hexagonal ScRuSi, (101̄0)-oriented surface, 5.9 Å thick by hybrid DFT (HSE06) -> work function φ 3.97 eV
CaV₂Ga₄ (space group I4/mmm), (101)-oriented surface, 12.1 Å thick by rMS-RPBEl -> electronic density of states near the Fermi level (within about 0.2 eV) 0.652 states/eV per atom
Cd₃Zn₄S₄Se₃ (space group R3m), neutral oxygen interstitial, 42-site supercell by DFT (r2SCAN) -> computed max. energy gap near EF 1.270 eV, computed HOMO-LUMO energy gap ΔEHL 1.270 eV
Ag₄CuIn (space group Cm), neutral indium vacancy (12-fold site), 36-site supercell by hybrid DFT (HSE06) -> electronic density of states near the Fermi level (within about 0.4 eV) 0.238 states/eV per atom
Si (space group Ia-3), Mg substituting for Si, 1 in 64 by PET-OMat-S (machine-learned potential) -> substitution energy E_sub 1.01 eV
diplatinum silicide (space group I4/mmm), hafnium atom occupying a platinum lattice site, 1-in-16 replacement by vdW-DF3-opt2 -> electronic density of states near the Fermi level (within about 0.4 eV) 0.386 states/eV per atom
Mg₂Ni₃As (space group P6₃/mmc), (101̄0)-oriented surface, 8.6 Å thick by hybrid DFT (HSE06) -> computed E_gap 0.00 eV
Ca₂Zr₃O₈ (space group C2/m), (100)-oriented surface, 10.5 Å thick by rigid-ion Morse (force field) -> γ_surf 0.70 J/m^2